aqueous Sn(OH)3-OSn(OH)3 + H2SO4 reaction (Sn–O cleavage, SnO2 cluster model), 3 additional explicit water molecules, 1 M preassociated etchant, incoming ligand binds to the metal first / ωB97M-V/SMD//B3LYP-D4 (remark: this method missed its lab check; includes the metal's uptake of water; the metal may hold too few waters; forms with a further bridge, which can be much lower, were left out) / Gibbs energy of the product complex relative to the separated reactants (25 °C) -103.2 kJ/mol
Si-N bond breaking by OH⁻(aq) in SiCN modeled as a SiF3-N(CH3)SiH3 cluster, 3 extra explicit H2O, [etchant] = 1 M, associative pathway / ωB97M-V/C-PCM//B3LYP-D4 (remark: this method missed its lab check) / Gibbs energy of the product complex relative to the separated reactants (25 °C) -104.0 kJ/mol
Si-Ge bond breaking by OH⁻(aq) in SiGe modeled as a SiF3-Ge(SiH3)3 cluster, 3 extra explicit H2O, [etchant] = 1 M, associative pathway / r2SCAN-D4/SMD//B3LYP-D4 (remark: this method missed its lab check) / Gibbs energy of the product complex relative to the separated reactants (25 °C) -148.5 kJ/mol
aqueous cleavage of the Si-H bond of Si(OSiH3)(SiH3)2-H (a cluster model of silicon's native oxide) by HF with H3O⁺, 3 more waters included explicitly, 1 mol dm⁻³ etchant with its components already associated, proceeds associatively / PBE0-D3(BJ)/SMD//B3LYP-D4 (remark: this method missed its lab check) / Gibbs energy of the product complex relative to the separated reactants (25 °C) -49.3 kJ/mol